Calculated properties

NbFe4Ru (space group F-43m, no. 216) by r2SCAN -> ε′(633 nm) 6.5, imaginary relative permittivity (2nk) at 633 nm 33
Mg2Rh2AgZn5 (space group P4/mbm, no. 127) by r2SCAN -> ε′(633 nm) -11, imaginary relative permittivity (2nk) at 633 nm 15